We ran HSE06 on RbKMg2H6 (space group P4/mmm, #123) and found that its formation energy is -0.28 eV per atom.

When VCl3 (space group Fddd) is calculated with PBE, the formation energy is -1.29 eV per atom. When VCl3 (R-3) is measured, the formation enthalpy is -580.7 kJ/mol, or -1.505 eV/atom (298 K).